| compound | symmetry | functional | remark | result | lab value |
|---|---|---|---|---|---|
| AlPS₄Zn₄ | Imm2, #44 | HSE06 hybrid DFT | - | calculated least direct gap 3.20 eV | - |
| WOBr₃ (tungsten oxytribromide) | C2/m, #12 | HSE06 hybrid DFT | - | calculated least direct gap 1.35 eV | - |
| VSbO₄ (vanadium antimonate) | Cc, #9 | HSE06 hybrid DFT | - | calculated least direct gap 2.69 eV | - |
| AlAsBe₄Se₄ | I4̄, #82 | HSE06 hybrid DFT | - | calculated least direct gap 3.04 eV | - |
| NaCuTe | P4/nmm | HSE06 hybrid DFT | - | calculated least direct gap 1.64 eV; density 5.16 g/cm³; energy above competing phases 8 meV/atom | - |
| MoF₃ (molybdenum trifluoride) | R3̄c, #167 | HSE06 hybrid DFT | - | calculated least direct gap 4.09 eV; density 4.04 g/cm³ | density 4.64 g/cm³ (VF3 type, rhombohedral, powder, directly observed density, not X-ray) |
| Rb₄Se₁₄Zr₃ | C2/c, #15 | HSE06 hybrid DFT | - | calculated least direct gap 2.28 eV | - |
| K₄MgMoN₄ | I222, #23 | DFT (PBEsol) | - | calculated least direct gap 2.15 eV | - |
| ordered K₀.₅Na₀.₅Br | R3̄m, #166 | HSE06 hybrid DFT | - | calculated least direct gap 5.53 eV | - |
| Al₂As₄Zn | P2₁, #4 | HSE06 hybrid DFT | - | calculated least direct gap 1.95 eV | - |
| F₆LiNaZr | P3̄1m, #162 | HSE06 hybrid DFT | - | calculated least direct gap 9.20 eV | - |
| Ge₂PbSe₃ | Cmc2₁, #36 | HSE06 hybrid DFT | - | calculated least direct gap 1.23 eV | - |
| Ba₂NdO₆Sb | R3̄, #148 | HSE06 hybrid DFT | 4f levels left out | calculated least direct gap 5.81 eV | - |
| Cu₃Na₃P₂ | R3̄m, #166 | r2SCAN+rVV10 | - | calculated least direct gap 0.71 eV | - |
| AgS₂Sc | P3₁21, #152 | r2SCAN meta-GGA | - | calculated least direct gap 1.91 eV | - |
| AsPPd | P1̄, #2 | HSE06 hybrid DFT | - | calculated least direct gap 1.01 eV | - |
| AgIP₈ | P2₁/m, #11 | HSE06 hybrid DFT | - | calculated least direct gap 0.90 eV | - |
| LiP₅Si₂ | C2/m, #12 | r2SCAN+rVV10 | - | calculated least direct gap 1.45 eV | - |
| CsPb2Nb3O10 | P4/mmm | HSE06 hybrid DFT | - | calculated least direct gap 3.49 eV; calculated band gap with spin-orbit coupling 2.52 eV; density 6.78 g/cm³; energy above competing phases 11 meV/atom | - |
| AgAuSe₄W | I222, #23 | r2SCAN+rVV10 | - | calculated least direct gap 1.29 eV | - |
| HNO3 | Cmc21 | HSE06 hybrid DFT | - | calculated least direct gap 5.59 eV | - |
| Cl₄CsTl | I4₁/a, #88 | HSE06 hybrid DFT | - | calculated least direct gap 3.94 eV | - |
| F₂O₃ScTa | C2/c, #15 | HSE06 hybrid DFT | - | calculated least direct gap 4.41 eV; calculated band gap with spin-orbit coupling 4.40 eV | - |
| Ag₂S (silver sulfide) | Cmcm, #63 | HSE06 hybrid DFT | - | calculated least direct gap 2.11 eV | Ag2S (P21/c): band gap 1.0 eV (300 K) |